{"formula": "KTh₂Te₆", "sg": "Amm2", "xc": "r2SCAN+rVV10", "heat of formation [eV/atom]": -1.3}
{"formula": "Zr₃Ta₂ReSi₃", "sg": "P4/nmm", "xc": "PBE", "heat of formation [eV/atom]": -0.7}
{"formula": "Rb₄BiSbCl₁₂", "sg": "R-3", "xc": "r2SCAN+rVV10", "heat of formation [eV/atom]": -1.7}
{"formula": "WCo3B2", "sg": "R-3m", "xc": "r²SCAN", "heat of formation [eV/atom]": -0.2}
{"formula": "Ni₃Pd₅", "sg": "P4/mmm", "xc": "r²SCAN", "heat of formation [eV/atom]": 0.0}
{"formula": "Na₂FeO₂(OH)", "sg": "Cc", "xc": "r²SCAN", "heat of formation [eV/atom]": -1.6}
{"formula": "Ba₂NiPoO₆", "sg": "Fm-3m", "xc": "r2SCAN+U", "heat of formation [eV/atom]": -2.0}
{"formula": "Sr₃MnAsF₅", "sg": "R3m", "xc": "r2SCAN+U", "heat of formation [eV/atom]": -3.3}
{"formula": "MgSnN2", "sg": "R-3m", "xc": "r²SCAN", "heat of formation [eV/atom]": -0.4}
{"formula": "FeCoPt", "sg": "Imm2", "xc": "PBE", "heat of formation [eV/atom]": -0.1}
{"formula": "NaLiSiF₆", "sg": "P312", "xc": "r2SCANh", "heat of formation [eV/atom]": -3.4}
{"formula": "Ca₂FeTaO₆", "sg": "P2₁/c", "xc": "r2SCAN+U", "heat of formation [eV/atom]": -3.0}
{"formula": "PaAs₂", "sg": "P4/nmm", "xc": "r²SCAN", "heat of formation [eV/atom]": -1.1}
{"formula": "W₂IrB₆", "sg": "Cmcm", "xc": "PBE", "heat of formation [eV/atom]": -0.3}
{"formula": "UPdGa₅", "sg": "P4/mmm", "xc": "r²SCAN", "heat of formation [eV/atom]": -0.5}
{"formula": "RbKAgF₆", "sg": "Cm", "xc": "r²SCAN", "heat of formation [eV/atom]": -2.0}
{"formula": "SrTcRhSi₂", "sg": "I-4m2", "xc": "PBEsol", "heat of formation [eV/atom]": -0.7}
{"formula": "Na₂CuV₂F₁₄", "sg": "P-1", "xc": "r2SCAN+U+rVV10", "heat of formation [eV/atom]": -2.7}
{"formula": "VCr₂GeB₄", "sg": "Pmmm", "xc": "r²SCAN", "heat of formation [eV/atom]": -0.3}
{"formula": "KCuSe₂", "sg": "Pmmm", "xc": "r²SCAN", "heat of formation [eV/atom]": -0.7}
{"formula": "antifluorite Ca₂Sn", "xc": "PBE", "heat of formation [eV/atom]": -0.6}
{"formula": "Mn3Ni4Cu2Al3", "sg": "Immm", "xc": "r²SCAN", "heat of formation [eV/atom]": -0.4}
{"formula": "P₃O₄F₅", "sg": "P1", "xc": "r2SCAN+D4", "heat of formation [eV/atom]": -2.4}
{"formula": "Ba₂PdSi₂O₇", "sg": "P-42₁m", "xc": "r²SCAN", "heat of formation [eV/atom]": -2.7}
{"formula": "Ca₂Mn₂AsCl₅", "sg": "P-3m1", "xc": "r2SCAN+U+rVV10", "heat of formation [eV/atom]": -1.9}
{"formula": "LiMnP", "sg": "Pnma", "xc": "r2SCAN+rVV10", "heat of formation [eV/atom]": -0.6}
{"formula": "HoPd3Au3Hg", "sg": "R-3m", "xc": "vdW-DF3-opt2", "heat of formation [eV/atom]": -0.5}
{"formula": "MnCrO₄", "sg": "Imma", "xc": "r2SCAN+U", "heat of formation [eV/atom]": -1.8}
{"formula": "ScCrB4", "sg": "Cmmm", "xc": "PBE", "heat of formation [eV/atom]": -0.7}
{"formula": "CrCoAs", "sg": "P-62m", "xc": "PBE", "heat of formation [eV/atom]": -0.2}
{"formula": "Li₃MgZn₂As₃", "sg": "Imm2", "xc": "r2SCANh", "heat of formation [eV/atom]": -0.7}
{"formula": "K₂NiRuH₆", "sg": "Fm-3m", "xc": "r2SCAN+rVV10", "heat of formation [eV/atom]": -0.1}